Simulation summary

1. RbTlCeCl6 [P-31c]: hybrid DFT (HSE06) theoretical minimum direct band gap 2.39 eV, theoretical E_g (with SOC) 2.22 eV, theoretical lowest direct energy gap with spin–orbit effects 2.26 eV
2. Rb3Pm2AcTe6 [C2/m]: r2SCAN+rVV10 (remark: 4f levels left out) theoretical minimum direct band gap 2.19 eV
3. BaRhF6 [Fm-3m]: hybrid DFT (HSE06) theoretical minimum direct band gap 2.38 eV
4. C12H8AgF3N2O4S [P-1]: hybrid DFT (HSE06) theoretical minimum direct band gap 3.26 eV, theoretical E_g (with SOC) 3.23 eV
5. CsZnCrTe3 [P2_1/m]: hybrid DFT (HSE06) theoretical minimum direct band gap 1.03 eV, theoretical E_g (with SOC) 0.63 eV
6. Pr2SmN3 [P-3m1]: hybrid DFT (HSE06) (remark: 4f levels left out) theoretical minimum direct band gap 0.69 eV
7. MgScInTe3 [Cmcm]: r2SCAN+rVV10 theoretical minimum direct band gap 1.20 eV, theoretical E_g (with SOC) 0.85 eV
8. TlPdInCl6 [P312]: r2SCAN+rVV10 theoretical minimum direct band gap 1.39 eV, theoretical E_g (with SOC) 1.29 eV
9. Ca3BiN [P6_3/mmc]: hybrid DFT (HSE06) theoretical minimum direct band gap 0.93 eV, theoretical E_g (with SOC) 0.62 eV, theoretical lowest direct energy gap with spin–orbit effects 0.62 eV
10. TlUSe2Cl [P2_1/m]: hybrid DFT (HSE06) theoretical minimum direct band gap 2.46 eV
11. Cs3K3MnCl8 [R-3m]: hybrid DFT (HSE06) theoretical minimum direct band gap 4.88 eV
12. MnInVF6 [C2]: hybrid DFT (HSE06) theoretical minimum direct band gap 3.09 eV
13. Sm2(Se2O5)2(SeO3) [P2_1/c]: hybrid DFT (HSE06) (remark: 4f levels left out) theoretical minimum direct band gap 5.14 eV
14. SrMnOS [Pnma]: hybrid DFT (HSE06) theoretical minimum direct band gap 3.67 eV
15. La2H2TeSe [P-3m1]: hybrid DFT (HSE06) theoretical minimum direct band gap 2.64 eV, theoretical E_g (with SOC) 2.40 eV, theoretical lowest direct energy gap with spin–orbit effects 2.40 eV
16. Zn4B6O12S [I-43m]: hybrid DFT (HSE06) theoretical minimum direct band gap 6.54 eV, theoretical E_g (with SOC) 6.53 eV
17. K2TiSi3O9 [R3]: hybrid DFT (HSE06) theoretical minimum direct band gap 5.38 eV, theoretical E_g (with SOC) 5.33 eV
18. Cs3Pb2I3Br4 [Immm]: hybrid DFT (HSE06) theoretical minimum direct band gap 2.38 eV, theoretical E_g (with SOC) 1.43 eV, theoretical lowest direct energy gap with spin–orbit effects 1.43 eV
19. VCrAl [C2/m]: hybrid DFT (HSE06) theoretical minimum direct band gap 0.78 eV
20. C20H12N2O4Pb [P-1]: hybrid DFT (HSE06) theoretical minimum direct band gap 3.41 eV, theoretical E_g (with SOC) 3.39 eV, theoretical lowest direct energy gap with spin–orbit effects 3.39 eV
21. ScPaGe2O8 [I-4m2]: hybrid DFT (HSE06) theoretical minimum direct band gap 5.12 eV, theoretical E_g (with SOC) 4.75 eV, theoretical lowest direct energy gap with spin–orbit effects 4.83 eV
22. Rb2CaNpTe4 [P2/m]: hybrid DFT (HSE06) theoretical minimum direct band gap 1.46 eV
23. antiperovskite Mg3PN: DFT (r2SCAN) theoretical minimum direct band gap 2.20 eV
24. Ba2TiMoO6 [I4/mmm]: hybrid DFT (HSE06) theoretical minimum direct band gap 0.56 eV